HSE06 predicts that a neutral v<sub>Ir</sub> center (next to 4 Ir and 8 Nb) in orthorhombic Nb<sub>4</sub>Ir<sub>3</sub>Rh (Pmmm, No. 47) (relative to the pure elements, supercell of 32 atoms) (remark: doubtful: it includes the strain energy of another functional's geometry) has a defect formation energy of 3.65 eV.

HSE06 gives a neutral W-on-Ti antisite in TiWB2 (Amm2) (28-atom cell, from the pure elements) (remark: doubtful: it includes the strain energy of another functional's geometry) a defect formation energy of 1.58 eV.

MS0 predicts that a neutral Y<sub>In</sub> center (site 1 of 2) in rhombohedral KYIn<sub>2</sub>Br<sub>6</sub> (R3, No. 146) (relative to the pure elements, supercell of 30 atoms) (remark: doubtful: it includes the strain energy of another functional's geometry) has a defect formation energy of -0.23 eV.

GGA-PBEsol gives a neutral O<sub>i</sub> center in orthorhombic Ga<sub>6</sub>PAs<sub>3</sub>Sb<sub>2</sub> (C222, No. 21) (relative to the pure elements, supercell of 24 atoms) (remark: doubtful: it relaxed to a cell whose proportions differ from the given one's by over 8%) a defect formation energy of -1.66 eV.

HSE06 predicts that a neutral v<sub>Pt</sub> center (site 1 of 3) in rhombohedral Pt<sub>5</sub>Cu<sub>3</sub> (R-3m, No. 166) (copper-rich, 32 atoms/cell) (remark: doubtful: it includes the strain energy of another functional's geometry) has a defect formation energy of 1.36 eV.

PET-OMat-S (machine-learned potential) predicts that a neutral Nb vacancy in ZrNbCo4 (F-43m) (24-atom cell, from the pure elements) has a defect formation energy of 1.27 eV.

r²SCAN predicts that a neutral v<sub>Cd</sub> center (site 2 of 2) in rhombohedral CdSbO<sub>3</sub> (R3, No. 146) (relative to the pure elements, supercell of 30 atoms) has a defect formation energy of 1.51 eV.

MACE-MPA-0 (machine-learned potential) predicts that a neutral Fe vacancy (next to 2 Fe, 8 Ni and 2 Pt) in Fe3PtNi4 (I4/mmm) (32-atom cell, from the pure elements) has a defect formation energy of 1.46 eV.

LDA predicts that a neutral Al<sub>As</sub> center in tetragonal InAlPAs (P-4m2, No. 115) (relative to the pure elements, supercell of 32 atoms) (remark: doubtful: it includes the strain energy of another functional's geometry) has a defect formation energy of 2.67 eV.

PET-MAD-S 1.6 (machine-learned potential) gives a neutral Ti-on-Mo antisite (site 4 of 4) in TiNbMo6 (Amm2) (32-atom cell, from the pure elements) a defect formation energy of -0.31 eV.

LDA gives a neutral v<sub>N</sub> center (site 1 of 4) in orthorhombic Sc<sub>2</sub>InN<sub>3</sub> (Pmmm, No. 47) (relative to the pure elements, supercell of 24 atoms) (remark: doubtful: it includes the strain energy of another functional's geometry) a defect formation energy of 2.95 eV.

SevenNet-l3i5 (machine-learned potential) predicts that a neutral Fe<sub>Si</sub> center in monoclinic Sc<sub>2</sub>FeSiSn (C2/m, No. 12) (relative to the pure elements, supercell of 30 atoms) has a defect formation energy of 1.94 eV.

HSE06 gives a neutral v<sub>Nb</sub> center (site 1 of 2) in tetragonal ordered Ta<sub>0.5</sub>Nb<sub>2.5</sub>Ir (P-4m2, No. 115) (relative to the pure elements, supercell of 32 atoms) (remark: doubtful: it includes the strain energy of another functional's geometry) a defect formation energy of 3.79 eV.

PET-OMat-S (machine-learned potential) gives a neutral Ta vacancy (site 2 of 2) in Ta2TiC3 (P-3m1) (48-atom cell, from the pure elements) a defect formation energy of 4.94 eV.

PET-OMat-S (machine-learned potential) gives a neutral N-on-C antisite in Hf4Ti2CN5 (P3m1) (48-atom cell, from the pure elements) a defect formation energy of -1.60 eV.

vdW-DF2 gives a neutral As<sub>Sb</sub> center (site 1 of 3) in trigonal In<sub>2</sub>Al<sub>2</sub>AsSb<sub>3</sub> (P3m1, No. 156) (relative to the pure elements, supercell of 32 atoms) (remark: doubtful: it includes the strain energy of another functional's geometry) a defect formation energy of -0.62 eV.

GGA-PBEsol gives a neutral Ag<sub>Co</sub> center in tetragonal CoAgCu<sub>4</sub> (P4mm, No. 99) (relative to the pure elements, supercell of 54 atoms) a defect formation energy of 0.06 eV.

LDA gives a neutral N vacancy (next to 2 Hf and 4 Ti) in Hf3ZrTi2N6 (P4/mmm) (48-atom cell, from the pure elements) (remark: doubtful: it includes the strain energy of another functional's geometry) a defect formation energy of 3.45 eV.

r2SCAN+D3(BJ) predicts that a neutral O<sub>i</sub> center in trigonal Zn<sub>3</sub>Se<sub>2</sub>Te (P3m1, No. 156) (relative to the pure elements, supercell of 48 atoms) has a defect formation energy of -0.34 eV.

r²SCAN predicts that a neutral v<sub>Cu</sub> center (next to 11 Cu and 1 Pt) in tetragonal PtCu<sub>8</sub> (I4/mmm, No. 139) (copper-rich, 27 atoms/cell) has a defect formation energy of 1.25 eV.

r²SCAN predicts that a neutral v<sub>As</sub> center (site 1 of 3) in triclinic In<sub>4</sub>AlN<sub>2</sub>As<sub>3</sub> (P1, No. 1) (relative to the pure elements, supercell of 30 atoms) has a defect formation energy of 1.00 eV.

PET-MAD-S 1.6 (machine-learned potential) gives a neutral v<sub>Te</sub> center (site 2 of 4) in triclinic Mo<sub>4</sub>SSe<sub>3</sub>Te<sub>4</sub> (P1, No. 1) (relative to the pure elements, supercell of 24 atoms) (remark: doubtful: it includes the strain energy of another functional's geometry) a defect formation energy of 2.09 eV.

GGA-PBEsol gives a neutral v<sub>Nb</sub> center in tetragonal ScNbSi (I4/mmm, No. 139) (relative to the pure elements, supercell of 30 atoms) a defect formation energy of 1.95 eV.

LDA gives a neutral v<sub>Zn</sub> center (site 4 of 5) in trigonal Hg<sub>3</sub>Zn<sub>5</sub>S<sub>6</sub>Se<sub>2</sub> (P3m1, No. 156) (relative to the pure elements, supercell of 48 atoms) (remark: doubtful: it includes the strain energy of another functional's geometry) a defect formation energy of 3.09 eV.